[HSE06 ΔSCF] a-Al2O3/a-InGaZn4O7 stack, Zn atom (bonded to 3 O at 2.00 to 2.05 Å and 1 Zn at 2.78 Å; 1.7 Å from the defect's centre; 1.4 Å into the amorphous InGaZn4O7 from the interface) at an O vacancy (charge 0; 2.2 Å into the amorphous InGaZn4O7 from the interface) in a stack (remark: atoms' shifts narrowly missed their lab check; one small model of the interface): Zn 2p binding energy shift relative to the average inside the defect-free amorphous InGaZn4O7 = 0.41 eV
[HSE06 on r²SCAN geometries] amorphous InGaZnO4 quenched at 3 K/ps, Zn atom (bonded to 4 O; to 5 O without the defect; 2.21 Å from the defect) at an O vacancy holding two H (charge 0; as two H on metals; the missing O was bonded to 2 In and 2 Zn; nearest metals In at 2.0 Å, Zn at 2.0 Å, Zn at 2.2 Å, In at 2.7 Å and Ga at 3.3 Å) (remark: such values missed their lab check; a learned potential made the glass): ⁶⁷Zn NMR quadrupolar coupling parameter C_Q = 28.0 MHz